{"compound": "Cu2 Hg1 S2 Te2 Zr1", "space_group": "C2, no. 5", "system": "-2.25% axial strain in the [001] direction", "method": "HSE06 hybrid DFT", "volume [Å³ per atom]": 25.7}
{"compound": "Mn3 Mo1 Nb2", "space_group": "R-3m, no. 166", "method": "SevenNet-0 (machine-learned potential)", "volume [Å³ per atom]": 14.5}
{"compound": "ZrTiMoO6", "space_group": "Cm", "method": "DFT-LDA", "magnetic moment per atom [μB per atom]": 0.21}
{"compound": "Al1 N2 Nb3", "space_group": "P63/mmc, no. 194", "system": "under biaxial strain of -2% in the (0001) plane", "method": "r2SCAN meta-GGA", "N(E) within ~0.4 eV of E_F [states/eV per atom]": 0.599, "E_strained − E_unstrained [meV/atom]": 4.441, "average in-plane stress (σ_xx + σ_yy)/2 (tensile > 0) [GPa]": 2.424}
{"compound": "V3Mo3Ge2", "space_group": "Pmm2", "method": "AM05", "remark": "doubtful: it includes the strain energy of another functional's geometry", "ΔE_f [eV per atom]": -0.37}
{"compound": "Al4 Rh3", "space_group": "R-3m, no. 166", "method": "GGA-PBEsol", "ΔE_f [eV per atom]": -0.91}
{"compound": "Tl2MnF4", "space_group": "I4/mmm", "method": "HSE06 hybrid DFT", "maximum spin magnetic moment on a single atom [μ_B]": 4.640}
{"compound": "Cd1 Cr2 O6 Sn1", "space_group": "R3, no. 146", "method": "r2SCAN meta-GGA", "ΔE_f [eV per atom]": -1.98}